First-principles data

Q: What does DFT (r2SCAN) give for monoclinic RbGdBeF6 (P21/m)?
A: The Nv at 300 K is 6.6e+20 per cm³, the energy separation to the next valence band of the same spin is 0.00 eV and the energy offset to the valence-band maximum of the other spin channel is 0.29 eV.

Q: What does r²SCAN+rVV10 give for rhombohedral UI2F (R3m)?
A: The Nv at 300 K is 5.2e+20 per cm³, the energy separation to the next valence band of the same spin is 0.05 eV and the energy offset to the valence-band maximum of the other spin channel is 2.14 eV.

Task: estimate the r²SCAN+U+rVV10 result for monoclinic AgMnF4·4H2O (P21/m).
Answer: Nv at 300 K 7.5e+20 per cm³, energy separation to the next valence band of the same spin 0.34 eV and energy offset to the valence-band maximum of the other spin channel 0.01 eV

Q: What does r²SCAN+U+rVV10 give for triclinic C7H10CoN2O11 (P-1)?
A: The Nv at 300 K is 8.2e+20 per cm³, the energy separation to the next valence band of the same spin is 0.20 eV and the energy offset to the valence-band maximum of the other spin channel is 0.11 eV.

Q: What does r²SCAN+rVV10 give for monoclinic Cs2PuCl4F2 (C2/m)?
A: The Nv at 300 K is 1.2e+21 per cm³, the energy separation to the next valence band of the same spin is 0.00 eV and the energy offset to the valence-band maximum of the other spin channel is 0.91 eV.

Q: What does r²SCAN+U+rVV10 give for C10H24CoN2O16S2 (P-1)?
A: The Nv at 300 K is 4.8e+20 per cm³, the energy separation to the next valence band of the same spin is 0.15 eV and the energy offset to the valence-band maximum of the other spin channel is 0.13 eV.

Task: estimate the DFT (r2SCAN) result for triclinic Eu3BiO7 (P-1).
Answer: Nv at 300 K 2.6e+20 per cm³, energy separation to the next valence band of the same spin 0.01 eV and energy offset to the valence-band maximum of the other spin channel 1.14 eV

Task: estimate the r²SCAN+rVV10 result for triclinic C13H11CoNO6 (P-1).
Answer: Nv at 300 K 9.6e+20 per cm³, energy separation to the next valence band of the same spin 0.08 eV and energy offset to the valence-band maximum of the other spin channel 0.52 eV

Q: What does r²SCAN+rVV10 give for cubic Fr2LiCmBr6 (Fm-3m)?
A: The Nv at 300 K is 3e+20 per cm³, the energy separation to the next valence band of the same spin is 0.00 eV and the energy offset to the valence-band maximum of the other spin channel is 0.14 eV.

Task: estimate the DFT (r2SCAN) result for rhombohedral Na4PrPu3S8 (R-3m).
Answer: Nv at 300 K 1.7e+21 per cm³, energy separation to the next valence band of the same spin 0.00 eV and energy offset to the valence-band maximum of the other spin channel 1.69 eV

Q: What does r²SCAN+U give for Sr10Mg4FeMo5O30 (P-1)?
A: The Nv at 300 K is 3.4e+20 per cm³, the energy separation to the next valence band of the same spin is 1.28 eV and the energy offset to the valence-band maximum of the other spin channel is 0.08 eV.

Q: What does r²SCAN+rVV10 give for tetragonal Cs3NbCl7 (P4/mbm)?
A: The Nv at 300 K is 6.5e+20 per cm³, the energy separation to the next valence band of the same spin is 0.00 eV and the energy offset to the valence-band maximum of the other spin channel is 1.77 eV.

Q: What does r²SCAN+rVV10 give for cubic Fr2KAmCl6 (Fm-3m)?
A: The Nv at 300 K is 1e+21 per cm³, the energy separation to the next valence band of the same spin is 0.00 eV and the energy offset to the valence-band maximum of the other spin channel is 1.80 eV.

Q: What does r²SCAN+rVV10 give for orthorhombic Cs2PaSe3 (Cmcm)?
A: The Nv at 300 K is 1.1e+21 per cm³, the energy separation to the next valence band of the same spin is 0.00 eV and the energy offset to the valence-band maximum of the other spin channel is 1.61 eV.

Task: estimate the DFT (r2SCAN) result for trigonal KGd(SeO4)2 (P-3m1).
Answer: Nv at 300 K 3.9e+20 per cm³, energy separation to the next valence band of the same spin 0.00 eV and energy offset to the valence-band maximum of the other spin channel 0.07 eV

Task: estimate the DFT (r2SCAN) result for cubic CaCu3Ga2Sb2O12 (Pn-3).
Answer: Nv at 300 K 2e+21 per cm³, energy separation to the next valence band of the same spin 0.00 eV and energy offset to the valence-band maximum of the other spin channel 0.30 eV